DFT results

When an In atom (bonded to 6 O at 2.07 to 2.22 Å) in amorphous InGaZnO4 (defect-free, quenched sample 6) is calculated with r2SCAN with semicore states (remark: such values missed their lab check, which had only other elements; a learned potential made the glass), the quadrupole coupling constant C_Q of ¹¹⁵In is 180 MHz.